First-principles data

Crystal; Case; Theory; Remark; ¹⁷O CQ [MHz]; Integrated spin magnetization in the atom's Voronoi volume [electrons]
monoclinic hafnium(IV) oxide; Rh interstitial, charge 0, spin 1/2, about C1 symmetry, nucleus: O with 3 Hf at 2.09 to 2.23 Å and 1 Rh at 2.11 Å, 2.11 Å from the atom with the most spin; r²SCAN on HSE06 geometries; this charge is never the stable one; -2.82; 0.060